First-principles data

Calculations on CoIr5Si3 (I-4m2) with r²SCAN (remark: doubtful) yield a spin polarisation near the Fermi level of -35.82 % and a largest atomic spin magnetic moment of 1.143 μB.

With GGA-PBEsol, we obtain for ErAgTe2 (P-421m) (pressure: 4 GPa) a spin polarisation near the Fermi level of -79.77 % and a largest atomic spin magnetic moment of 2.595 μB.

Calculations on Eu4Sb2O (I4/mmm) with r²SCAN yield a spin polarisation near the Fermi level of 98.68 % and a largest atomic spin magnetic moment of 6.573 μB.

Calculations on Mn3FeNi12 (Im-3m) with GGA-PBEsol yield a spin polarisation near the Fermi level of 0.48 %.

With rMS-RPBEl, we obtain for YCoF6 (R-3) a spin polarisation near the Fermi level of -100 % and a largest atomic spin magnetic moment of 3.207 μB.

Calculations on Mn2Fe3Ni2 (I4mm) (-3% biaxial strain in the (110) plane, other dimensions held) with HSE yield a spin polarisation near the Fermi level of -23.47 % and a largest atomic spin magnetic moment of 3.405 μB.

With GGA-PBEsol, we obtain for ScMnFe2C (P4/mmm) a spin polarisation near the Fermi level of -43.49 % and a largest atomic spin magnetic moment of 1.643 μB.

Calculations on Nb2ReS4Se2 (P3m1) with rVV10 (remark: doubtful) yield a spin polarisation near the Fermi level of 1.54 %.